DFT results

compound, system, theory, remark, result
low-density a-InGaZnO4 (ρ = 4.75 g/cm³), "O atom (bonded to 2 In, 1 Ga and 1 Zn; 2.87 Å from the defect) at an O vacancy (charge +2; the missing O was bonded to 1 In, 1 Ga and 1 Zn; nearest metals Ga at 2.1 Å, In at 2.5 Å, Zn at 2.5 Å, In at 3.3 Å and Ga at 3.4 Å)", DFT (r2SCAN), "not checked against measurements; a learned potential made the glass; without the cell's charged background, about 0.2 eV higher per unit of positive charge; with the core hole its sign may differ", initial-state O 1s binding-energy shift (relative to its element's mean in the defect-free film) 0.33 eV; initial-state O 1s binding-energy shift (relative to the same atom without the defect) 0.14 eV
amorphous SiO2 with 4.1 OH/nm², "Hf(NO3)4 adsorbed on a full inhibitor layer of (dimethylamino)trimethylsilane (bound by SiMe3(NMe2) + H* → SiC3H9* + C2H7N; 2.8 per nm²), supercell area of 1.45 nm²", transition-state theory on HSE06-D3(BJ)//r²SCAN+rVV10, not checked against measurements; one patch of a glass that a learned potential made; the slab has a lower form; with estimated vibrations, Arrhenius activation energy of molecular desorption (250 °C) 0.54 eV; log10 of the rate constant of molecular desorption in s⁻¹ (150 °C) 11.2; log10 of the rate constant of molecular desorption in s⁻¹ (250 °C) 12.4